Relaxed structures from a DFT study of one impact of a neutral 50 eV Ar atom on a rearranged form of amorphous Si3N4 with NH2 and NH; on a line that passes 1.34 Å from H 2.4 Å below the top and 1.36 Å from N 3.0 Å below the top

They can include metastable forms, forms that only their symmetry keeps from distorting, and reference structures, such as a clean host or a free molecule. Many lattices were held, and may come from another functional. Learned potentials proposed many of the starting structures, and made any amorphous part.

A slab after an impact (56 H, 92 N and 62 Si atoms), relaxed in r2SCAN with the first 54 atoms held:
210
Lattice="-10.1355 10.8538 0 -11.3213 -10.8538 0 0 0 24.2" pbc="T T F"
H -9.133 -6.306 2
H -8.54 4.547 2
H -11.556 -6.593 2.169
H -15.703 2.331 2.18
H -4.975 2.331 2.18
H -10.963 4.261 2.169
H -18.052 -3.519 2.398
H -7.324 -3.519 2.398
H -15.069 -2.802 2.417
H -4.34 -2.802 2.417
H -17.973 2.948 2.589
H -7.245 2.948 2.589
H -15.792 -0.397 2.727
H -5.063 -0.397 2.727
H -16.229 4.859 2.786
H -5.5 4.859 2.786
Si -10.314 -6.276 2.898
Si -9.721 4.578 2.898
H -9.366 -2.286 3.009
H -8.773 8.568 3.009
H -11.715 -9.051 3.179
H -11.122 1.802 3.179
N -7.587 -3.935 3.282
N -6.995 6.919 3.282
N -13.239 -4.598 3.483
H -19.083 -0.472 3.474
H -8.355 -0.472 3.474
Si -16.265 1.868 3.478
Si -5.536 1.868 3.478
N -17.746 2.662 3.536
N -7.018 2.662 3.536
N -12.646 6.255 3.483
H -10.863 -1.938 3.608
N -15.983 0.144 3.553
N -5.254 0.144 3.553
H -12.725 0.884 3.606
H -1.996 0.884 3.606
H -10.27 8.916 3.608
N -10.362 -4.662 3.706
Si -14.621 -3.364 3.714
Si -3.893 -3.364 3.714
N -9.769 6.191 3.706
N -13.318 0.096 3.828
N -2.59 0.096 3.828
Si -6.53 -5.104 3.882
Si -9.091 -3.468 3.867
Si -5.938 5.75 3.882
Si -8.498 7.385 3.867
N -11.715 -2.3 4.019
N -11.122 8.554 4.019
N -10.128 -7.307 4.276
N -9.535 3.546 4.276
N -18.792 -0.411 4.433
N -8.064 -0.411 4.433
Si -11.825 -4.021 4.275
Si -11.228 6.857 4.271
Si -11.45 -8.45 4.534
N -5.152 -4.256 4.548
Si -10.856 2.425 4.525
N -15.878 -4.24 4.551
Si -14.777 0.46 4.672
Si -4.048 0.452 4.669
N -12.96 -7.556 4.795
Si -8.442 -7.421 4.791
Si -13.358 -5.852 4.804
N -14.242 -2.109 4.794
N -3.532 -2.096 4.793
Si -12.767 -1.214 4.779
Si -2.041 -1.188 4.819
N -15.081 2.149 4.806
N -4.364 2.151 4.803
N -12.35 3.328 4.793
Si -7.842 3.439 4.786
Si -12.741 5.041 4.838
N -7.463 -5.988 5.091
N -6.864 4.87 5.095
N -8.936 -2.988 5.525
N -10.844 -9.762 5.597
Si -18.552 -1.602 5.633
Si -7.835 -1.588 5.646
Si -19.253 0.781 5.628
Si -8.51 0.793 5.606
N -10.264 1.106 5.586
N -8.331 7.83 5.557
N -12.279 -4.906 5.706
Si -13.86 3.001 5.688
Si -3.158 2.996 5.708
N -11.649 6.004 5.733
N -14.739 -6.139 5.867
N -14.122 4.713 5.898
N -17.016 -2.175 6.042
N -18.437 2.258 6.02
N -7.72 2.271 6.016
N -6.311 -2.158 6.086
Si -15.352 -1.861 6.098
Si -4.633 -1.852 6.122
Si -15.541 -4.638 6.243
Si -4.835 -4.635 6.241
N -14.966 -0.162 6.305
N -4.315 -0.143 6.304
N -1.73 -0.442 6.415
N -12.342 -0.702 6.536
Si -7.394 -5.742 6.814
N -18.745 -0.342 6.818
N -8.059 -0.317 6.813
Si -6.751 5.08 6.821
Si -10.806 0.229 7.016
Si -0.219 0.159 6.965
Si -9.383 -3.786 7.054
N -14.853 -3.201 7.103
N -4.114 -3.24 7.057
N -13.255 2.039 7.056
N -2.618 2.125 7.124
Si -8.754 7.036 7.115
N -6.262 -4.56 7.248
N -9.027 -5.494 7.273
N -16.961 -4.569 7.258
Si -13.669 0.341 7.311
Si -2.993 0.382 7.287
N -8.366 5.324 7.333
Si -12.069 -5.141 7.379
Si -11.456 5.715 7.398
N -11.041 -3.715 7.481
Si -17.353 -2.908 7.638
Si -6.707 -2.917 7.647
H -5.488 0.94 7.628
H -16.171 1.073 7.629
N -6.065 3.723 7.553
N -16.845 3.767 7.581
Si -11.63 -2.145 7.734
Si -7.137 2.438 7.655
Si -17.896 2.469 7.666
N -10.913 4.081 7.72
N -9.799 9.597 7.737
N -11.508 -6.753 7.78
N -10.342 6.969 7.782
N -10.318 -1.167 7.864
N -8.354 -2.905 8.117
Si -11.935 2.704 8.132
N -7.684 7.975 8.15
Si -12.566 -8.139 8.153
N -11.544 -9.55 8.294
Si -17.866 -0.193 8.309
Si -7.214 -0.227 8.324
N -16.935 1.208 8.304
N -6.24 1.157 8.299
N -10.89 1.346 8.324
Si -9.874 -6.524 8.446
N -13.429 -4.973 8.44
H -5.467 3.906 8.351
H -16.346 4.003 8.433
Si -9.3 4.243 8.399
N -12.806 5.88 8.458
Si -14.079 -3.431 8.643
N -6.188 -1.592 8.646
Si -13.524 7.402 8.595
Si -10.739 8.432 8.585
N -9.146 -8.115 8.652
N -16.921 -1.588 8.688
N -8.518 2.713 8.654
N -12.836 -2.268 8.833
N -12.341 8.622 8.836
Si -19.911 -1.543 8.931
H -15.958 -1.349 8.897
N -14.034 0.052 8.975
N -3.375 0.085 8.959
H -13.009 5.057 9.038
H -13.54 -5.767 9.084
Si -9.259 -1.721 9.171
Si -10.092 -9.43 9.288
H -4.069 0.764 9.28
N -8.505 -0.093 9.445
N -19.206 -0.032 9.39
H -14.637 0.785 9.353
Si -9.437 1.382 9.376
N -13.353 -7.676 9.626
N -12.773 3.175 9.568
H -6.141 -1.731 9.651
N -9.84 -5.685 9.916
Si -3.199 -1.347 9.918
H -13.501 2.545 9.891
H -2.783 2.558 9.918
H -9.828 -4.651 10.02
N -4.135 -2.838 10.03
Si -13.697 -1.344 9.961
N -9.54 4.817 10.022
N -9.735 8.638 10.002
N -14.774 -2.728 10.073
H -10.063 5.685 10.111
H -12.701 -7.558 10.402
N -9.855 -2.608 10.394
H -12.155 3.382 10.353
H -5.02 -3.047 10.469
H -15.703 -2.794 10.465
H -8.691 4.888 10.58
H -10.262 -6.115 10.732
H -9.543 7.925 10.694
N -10.644 -8.926 10.843
N -9.948 1.754 10.972
H -10.338 -2.136 11.156
H -9.95 2.741 11.221
H -11.27 -9.589 11.297
H -9.895 -8.698 11.495
N -13.212 -0.771 11.472
N -2.946 -0.804 11.499
H -12.565 0.012 11.508
H -2.489 0.076 11.693
H -9.476 1.211 11.689
H -13.041 -1.427 12.224
H -2.905 -1.447 12.278

A slab after an impact (56 H, 92 N and 62 Si atoms), relaxed in PBEsol with the first 54 atoms held:
210
Lattice="-10.1355 10.8538 0 -11.3213 -10.8538 0 0 0 24.2" pbc="T T F"
H -9.133 -6.306 2
H -8.54 4.547 2
H -11.556 -6.593 2.169
H -15.703 2.331 2.18
H -4.975 2.331 2.18
H -10.963 4.261 2.169
H -18.052 -3.519 2.398
H -7.324 -3.519 2.398
H -15.069 -2.802 2.417
H -4.34 -2.802 2.417
H -17.973 2.948 2.589
H -7.245 2.948 2.589
H -15.792 -0.397 2.727
H -5.063 -0.397 2.727
H -16.229 4.859 2.786
H -5.5 4.859 2.786
Si -10.314 -6.276 2.898
Si -9.721 4.578 2.898
H -9.366 -2.286 3.009
H -8.773 8.568 3.009
H -11.715 -9.051 3.179
H -11.122 1.802 3.179
N -7.587 -3.935 3.282
N -6.995 6.919 3.282
N -13.239 -4.598 3.483
H -19.083 -0.472 3.474
H -8.355 -0.472 3.474
Si -16.265 1.868 3.478
Si -5.536 1.868 3.478
N -17.746 2.662 3.536
N -7.018 2.662 3.536
N -12.646 6.255 3.483
H -10.863 -1.938 3.608
N -15.983 0.144 3.553
N -5.254 0.144 3.553
H -12.725 0.884 3.606
H -1.996 0.884 3.606
H -10.27 8.916 3.608
N -10.362 -4.662 3.706
Si -14.621 -3.364 3.714
Si -3.893 -3.364 3.714
N -9.769 6.191 3.706
N -13.318 0.096 3.828
N -2.59 0.096 3.828
Si -6.53 -5.104 3.882
Si -9.091 -3.468 3.867
Si -5.938 5.75 3.882
Si -8.498 7.385 3.867
N -11.715 -2.3 4.019
N -11.122 8.554 4.019
N -10.128 -7.307 4.276
N -9.535 3.546 4.276
N -18.792 -0.411 4.433
N -8.064 -0.411 4.433
Si -11.825 -4.015 4.283
Si -11.228 6.859 4.287
Si -11.45 -8.453 4.545
Si -10.868 2.432 4.535
N -15.871 -4.251 4.553
N -5.145 -4.256 4.561
Si -14.779 0.449 4.69
Si -4.048 0.446 4.685
N -12.96 -7.56 4.807
Si -8.444 -7.415 4.798
Si -13.368 -5.85 4.804
N -14.259 -2.098 4.809
N -3.533 -2.09 4.803
Si -12.769 -1.213 4.795
Si -2.033 -1.183 4.833
N -15.093 2.15 4.818
N -4.368 2.151 4.817
N -12.363 3.337 4.797
Si -7.844 3.441 4.795
Si -12.758 5.053 4.851
N -7.469 -5.978 5.096
N -6.858 4.869 5.103
N -8.957 -2.996 5.536
N -10.843 -9.77 5.602
Si -18.561 -1.615 5.638
Si -19.243 0.783 5.636
Si -8.521 0.796 5.609
N -10.279 1.112 5.593
N -8.345 7.819 5.566
N -12.298 -4.886 5.715
Si -7.863 -1.592 5.663
Si -13.87 3 5.702
Si -3.156 2.988 5.727
N -11.672 6.029 5.76
N -14.74 -6.15 5.885
N -14.128 4.716 5.933
N -17.024 -2.216 6.014
N -18.436 2.267 6.04
N -7.715 2.267 6.029
N -6.323 -2.171 6.053
Si -15.365 -1.852 6.136
Si -4.651 -1.84 6.111
Si -15.536 -4.646 6.25
Si -4.84 -4.628 6.268
N -14.983 -0.149 6.339
N -4.326 -0.131 6.338
N -1.72 -0.455 6.439
N -12.344 -0.715 6.553
Si -7.406 -5.742 6.824
N -18.719 -0.345 6.834
N -8.11 -0.318 6.839
Si -6.74 5.039 6.837
Si -10.794 0.222 7.032
Si -0.197 0.153 6.984
Si -9.384 -3.777 7.079
N -14.864 -3.21 7.123
N -4.166 -3.196 7.115
N -13.262 2.036 7.066
Si -8.745 7.004 7.122
N -2.608 2.127 7.162
N -9.04 -5.498 7.3
N -16.943 -4.609 7.286
N -6.265 -4.567 7.274
Si -13.666 0.337 7.342
Si -2.978 0.382 7.315
N -8.364 5.284 7.341
Si -12.091 -5.138 7.385
Si -11.481 5.717 7.431
N -11.051 -3.727 7.521
Si -17.333 -2.939 7.621
H -5.531 0.848 7.586
H -16.137 1.097 7.605
N -6.049 3.677 7.577
N -16.837 3.772 7.595
N -11.51 -6.75 7.743
Si -6.669 -2.91 7.656
Si -11.654 -2.148 7.746
Si -7.141 2.395 7.682
Si -17.896 2.472 7.696
N -10.932 4.076 7.729
N -10.326 6.936 7.818
N -9.753 9.589 7.752
N -10.326 -1.183 7.894
N -8.33 -2.878 8.127
Si -11.957 2.704 8.146
Si -12.54 -8.138 8.164
N -7.66 7.933 8.158
N -11.526 -9.551 8.314
Si -17.797 -0.193 8.307
N -6.242 1.096 8.318
N -16.887 1.229 8.318
Si -7.27 -0.267 8.383
N -10.924 1.332 8.354
H -5.44 3.869 8.378
H -16.317 4.022 8.443
Si -9.31 4.218 8.414
Si -9.904 -6.545 8.469
N -13.451 -4.985 8.466
N -12.832 5.902 8.502
N -16.836 -1.586 8.594
Si -13.524 7.451 8.645
Si -10.685 8.416 8.613
N -9.147 -8.124 8.708
Si -14.105 -3.436 8.673
N -6.243 -1.623 8.739
N -8.533 2.676 8.68
H -5.269 -1.299 8.816
N -12.293 8.633 8.84
N -12.871 -2.257 8.851
Si -19.845 -1.558 8.941
N -14.018 0.094 9.023
N -3.371 0.095 8.994
H -13.085 5.037 9.029
H -13.593 -5.821 9.073
Si -9.286 -1.767 9.215
Si -10.077 -9.491 9.35
H -16.095 -1.632 9.308
H -4.018 0.821 9.344
N -19.126 -0.048 9.428
H -14.69 0.806 9.357
Si -9.478 1.357 9.415
N -8.556 -0.124 9.514
N -12.795 3.222 9.575
N -13.217 -7.601 9.675
N -10.075 -5.795 10.006
Si -13.701 -1.313 9.996
Si -3.058 -1.304 9.979
H -13.451 2.539 9.974
N -9.557 4.789 10.045
N -9.673 8.62 10.023
H -10.118 -4.736 10.091
N -14.799 -2.702 10.114
N -4.118 -2.71 10.075
H -10.026 5.703 10.113
H -2.489 2.617 10.221
H -12.556 -7.078 10.273
H -12.155 3.536 10.32
N -9.927 -2.727 10.374
H -5.104 -2.731 10.358
H -8.702 4.809 10.618
H -9.4 -6.135 10.702
H -15.586 -2.931 10.723
H -9.474 7.906 10.728
N -10.661 -9.314 10.954
N -10.013 1.746 11.011
H -11.374 -8.596 11.122
H -10.469 -2.271 11.12
H -10.07 2.762 11.184
N -13.198 -0.771 11.519
N -2.56 -0.759 11.51
H -1.771 -0.098 11.535
H -12.526 0.005 11.565
H -9.969 -9.324 11.71
H -9.432 1.304 11.735
H -13.044 -1.452 12.267
H -2.479 -1.451 12.261

A slab after an impact (56 H, 92 N and 62 Si atoms), relaxed in RPBE with the first 54 atoms held:
210
Lattice="-10.1355 10.8538 0 -11.3213 -10.8538 0 0 0 24.2" pbc="T T F"
H -9.133 -6.306 2
H -8.54 4.547 2
H -11.556 -6.593 2.169
H -15.703 2.331 2.18
H -4.975 2.331 2.18
H -10.963 4.261 2.169
H -18.052 -3.519 2.398
H -7.324 -3.519 2.398
H -15.069 -2.802 2.417
H -4.34 -2.802 2.417
H -17.973 2.948 2.589
H -7.245 2.948 2.589
H -15.792 -0.397 2.727
H -5.063 -0.397 2.727
H -16.229 4.859 2.786
H -5.5 4.859 2.786
Si -10.314 -6.276 2.898
Si -9.721 4.578 2.898
H -9.366 -2.286 3.009
H -8.773 8.568 3.009
H -11.715 -9.051 3.179
H -11.122 1.802 3.179
N -7.587 -3.935 3.282
N -6.995 6.919 3.282
N -13.239 -4.598 3.483
H -19.083 -0.472 3.474
H -8.355 -0.472 3.474
Si -16.265 1.868 3.478
Si -5.536 1.868 3.478
N -17.746 2.662 3.536
N -7.018 2.662 3.536
N -12.646 6.255 3.483
H -10.863 -1.938 3.608
N -15.983 0.144 3.553
N -5.254 0.144 3.553
H -12.725 0.884 3.606
H -1.996 0.884 3.606
H -10.27 8.916 3.608
N -10.362 -4.662 3.706
Si -14.621 -3.364 3.714
Si -3.893 -3.364 3.714
N -9.769 6.191 3.706
N -13.318 0.096 3.828
N -2.59 0.096 3.828
Si -6.53 -5.104 3.882
Si -9.091 -3.468 3.867
Si -5.938 5.75 3.882
Si -8.498 7.385 3.867
N -11.715 -2.3 4.019
N -11.122 8.554 4.019
N -10.128 -7.307 4.276
N -9.535 3.546 4.276
N -18.792 -0.411 4.433
N -8.064 -0.411 4.433
Si -11.825 -4.018 4.298
Si -11.228 6.855 4.304
Si -11.456 -8.465 4.547
Si -10.873 2.417 4.54
N -15.873 -4.249 4.568
N -5.156 -4.248 4.578
Si -14.782 0.447 4.709
Si -4.052 0.441 4.703
N -12.969 -7.572 4.817
Si -8.44 -7.417 4.811
Si -13.369 -5.855 4.827
N -14.263 -2.095 4.824
N -3.55 -2.082 4.819
Si -12.763 -1.209 4.815
N -15.103 2.151 4.842
N -4.379 2.154 4.836
N -12.373 3.32 4.812
Si -7.843 3.442 4.809
Si -2.034 -1.18 4.853
Si -12.764 5.044 4.87
N -7.471 -5.971 5.12
N -6.861 4.879 5.124
N -10.859 -9.769 5.64
N -8.974 -3.004 5.572
Si -8.539 0.8 5.625
N -10.301 1.097 5.627
N -8.36 7.826 5.589
Si -18.563 -1.61 5.659
Si -7.873 -1.592 5.681
Si -19.256 0.782 5.656
Si -13.875 2.994 5.746
N -12.284 -4.894 5.751
Si -3.163 2.982 5.763
N -11.663 6.011 5.788
N -14.737 -6.147 5.924
N -14.137 4.713 5.961
N -17.023 -2.204 6.068
N -6.339 -2.152 6.149
N -18.43 2.265 6.061
N -7.733 2.278 6.063
Si -15.35 -1.856 6.181
Si -4.644 -1.848 6.179
Si -15.534 -4.634 6.286
Si -4.838 -4.618 6.301
N -14.976 -0.145 6.378
N -4.339 -0.127 6.369
N -1.728 -0.459 6.486
N -12.335 -0.732 6.621
Si -7.4 -5.747 6.863
N -18.742 -0.341 6.87
N -8.145 -0.32 6.867
Si -6.753 5.068 6.869
Si -9.413 -3.785 7.149
N -4.104 -3.216 7.14
Si -10.764 0.222 7.128
Si -0.207 0.161 7.06
N -14.813 -3.21 7.168
N -13.271 2.054 7.151
N -2.634 2.127 7.219
Si -8.786 7.03 7.17
N -16.941 -4.591 7.338
N -6.264 -4.562 7.335
N -9.047 -5.52 7.36
Si -12.132 -5.142 7.445
Si -13.672 0.343 7.413
Si -3.003 0.368 7.378
N -8.384 5.309 7.38
Si -11.508 5.715 7.483
N -11.081 -3.73 7.624
H -5.509 0.917 7.637
N -6.038 3.709 7.611
N -16.803 3.762 7.623
Si -17.364 -2.929 7.681
Si -6.738 -2.916 7.731
H -16.134 1.084 7.737
Si -7.151 2.438 7.727
Si -17.883 2.469 7.725
Si -11.687 -2.134 7.836
N -10.935 4.091 7.841
N -11.556 -6.757 7.852
N -10.374 6.962 7.877
N -9.793 9.589 7.86
N -10.353 -1.182 8.052
N -7.69 7.925 8.238
Si -12.596 -8.161 8.28
N -8.388 -2.936 8.263
N -6.236 1.14 8.345
Si -11.958 2.707 8.261
N -11.525 -9.549 8.416
Si -17.832 -0.197 8.371
Si -7.243 -0.236 8.388
N -16.906 1.226 8.409
N -10.887 1.353 8.444
H -5.492 3.922 8.449
Si -9.928 -6.576 8.503
H -16.303 4.007 8.481
Si -9.303 4.27 8.516
N -13.48 -5.005 8.563
N -12.876 5.868 8.556
N -9.131 -8.12 8.745
N -16.841 -1.581 8.655
N -6.189 -1.597 8.736
Si -13.566 7.418 8.73
Si -10.742 8.422 8.728
Si -14.128 -3.445 8.772
N -8.507 2.732 8.783
N -12.872 -2.279 8.988
Si -19.881 -1.575 9.044
N -12.352 8.624 8.998
N -14.02 0.082 9.108
N -3.396 0.101 9.076
H -13.599 -5.822 9.192
H -13.058 5.05 9.16
Si -9.276 -1.699 9.386
H -4.116 0.778 9.367
Si -10.058 -9.458 9.455
H -16.233 -1.654 9.472
N -19.149 -0.065 9.524
H -14.645 0.817 9.463
Si -9.433 1.396 9.529
N -8.483 -0.075 9.568
N -12.8 3.183 9.725
N -13.378 -7.685 9.781
H -6.198 -1.739 9.751
N -10.107 -5.933 10.124
Si -13.723 -1.323 10.124
Si -3.205 -1.318 10.087
H -13.453 2.49 10.101
H -2.786 2.513 10.08
H -10.746 -5.135 10.214
N -4.161 -2.827 10.207
N -14.824 -2.735 10.235
N -9.483 4.863 10.161
N -9.711 8.62 10.152
H -9.948 5.767 10.272
H -12.15 3.43 10.481
H -12.718 -7.583 10.562
H -9.228 -5.669 10.585
H -5.065 -3.018 10.638
H -8.609 4.873 10.698
H -9.508 7.894 10.841
H -15.582 -2.989 10.866
N -9.799 -2.193 10.861
H -10.051 -3.179 10.981
N -10.529 -9.072 11.086
N -9.961 1.747 11.144
H -10.324 -8.106 11.365
H -9.885 2.722 11.449
N -13.279 -0.759 11.678
N -2.907 -0.744 11.676
H -12.554 -0.032 11.692
H -10.181 -9.723 11.795
H -2.283 0.054 11.81
H -9.561 1.114 11.844
H -13.026 -1.481 12.36
H -2.827 -1.414 12.442
